| Compound | Case | Functional | Remark | Result |
|---|---|---|---|---|
| dried amorphous SiO2 substrate with exposed, strained silicon sites and 1.4 × 10¹⁴ free OH groups per cm² | C atom (in C2H6N; bonded to 3 H and N; one of 2 alike) of reacted ZrCp(NMe2)3 (split into C9H17N2Zr (on O) and C2H6N (on Si)), at a coverage of 0.69/nm² | HSE06 ΔSCF on r²SCAN+rVV10 geometries | not checked against measurements; one small patch, and a learned potential made the glass; the surface is metastable, as it has a lower form; other products may be lower | C 1s core-level shift (CLS) referenced to C with 3 H and one N as bonded neighbors in an isolated ZrCp(NMe2)3 molecule 0.34 eV |
| clean α-Al2O3(0001) slab | C atom (bonded to 2 H, O and C; one of 4 alike) of intact adsorbed Si(OEt)4, at a coverage of 0.73/nm² | r²SCAN ΔSCF on r²SCAN+rVV10 geometries | not checked against measurements | core-level C 1s binding-energy shift (relative to C bonded to 2 H, O and C in gaseous Si(OEt)4) 0.13 eV; initial-state part of the C 1s shift (relative to C bonded to 2 H, O and C in gaseous Si(OEt)4) 1.03 eV; final-state (screening) part of the C 1s shift (relative to C bonded to 2 H, O and C in gaseous Si(OEt)4) -0.90 eV |
| 4H-SiC | interstitial oxygen neighboring a substitutional arsenic impurity at the silicon site, 4H polytype, charge +1, on the Si site with 4 C at 1.88 to 1.89 Å and the C site with 4 Si at 1.88 to 1.90 Å, atom: C with 1 O at 1.38 Å, 2 Si at 1.85 to 1.89 Å and 1 As at 1.89 Å, 1.4 Å from the defect | r²SCAN ΔSCF | such values missed their lab check | C 1s binding energy shift with respect to the corresponding site in the pristine bulk 2.21 eV; C 1s core-level binding energy shift relative to the average over C sites in the perfect crystal 2.19 eV; initial-state contribution to the C 1s core-level shift relative to the same site in the perfect crystal 2.12 eV; final-state relaxation contribution to the C 1s BE shift from the perfect-lattice value at the same site 0.09 eV |
| β-Si3N4(0001) termination carrying 6.0 NH2 + 6.0 NH per nm² | C atom (in C5H7O2, which has no bond to the surface; bonded to H and 2 C) of reacted acetylacetone (enol) (split into C5H7O2 (with no bond to the surface) and H (on N)), at a coverage of 0.67/nm² | r²SCAN ΔSCF on r²SCAN+rVV10 geometries | not checked against measurements; other products may be lower | shift in carbon 1s binding energy from that of carbon bonded to hydrogen and 2 carbon atoms in acetylacetone vapour -2.49 eV; initial-state part of the C 1s shift (relative to C bonded to H and 2 C in gaseous Hacac) -1.42 eV; final-state (screening) part of the C 1s shift (relative to C bonded to H and 2 C in gaseous Hacac) -1.07 eV |
| clean Mo(110) | C atom (bonded to O and Ru, and to 3 Mo of the surface; one of 3 alike) of intact adsorbed tricarbonyl(2,3-dimethylbutadiene)ruthenium, at a coverage of 0.89/nm² | PBEsol ΔSCF on r²SCAN+rVV10 geometries | not checked against measurements; at best metastable, as a reacted form is lower | C 1s core-level shift (work function of the adsorbate-free surface added) with respect to C bound to O and Ru in gaseous Ru(dmbd)(CO)3 -3.28 eV |
| bare Si(100), with buckled dimers (p(2×2)) | C atom (bonded to O and Cr, and to Si of the surface) of intact adsorbed Cr(CO)6, coverage 0.85 per nm² | PBEsol ΔSCF on r²SCAN+rVV10 geometries | not checked against measurements; less sure, as electrons probably drifted into a level that the hole pulls down | XPS chemical shift of C 1s vs. C bonded to O and Cr in the free Cr(CO)6 molecule -2.84 eV |
| clean Ru(0001) | C atom (in C6H5S; bonded to 2 C and S, and to Ru of the surface) of reacted PhSH (split into C6H5S (on Ru) and H (on Ru)), at a coverage of 0.99/nm² | RPBE ΔSCF on r²SCAN+rVV10 geometries | not checked against measurements; other products may be lower | core-level C 1s binding-energy shift (relative to C bonded to 2 C and S in gaseous PhSH, after adding the adsorbate-free surface's work function) -1.49 eV |
| SiO2/4H-SiC(11-20) | C atom (bonded to 4 Si at 1.82 to 1.88 Å; 1.8 Å from the defect's centre; 2.3 Å into the 4H-SiC from the interface) at a Si dangling bond (backed by three C) (charge 0; spin moment 1 μB; 0.8 Å into the 4H-SiC from the interface) in a stack | PBEsol ΔSCF on HSE06 geometries | atoms' shifts narrowly missed their lab check; one small model of the interface; the mean of any spin-split line | ΔEB(C 1s) relative to the same atom in the defect-free system 0.05 eV |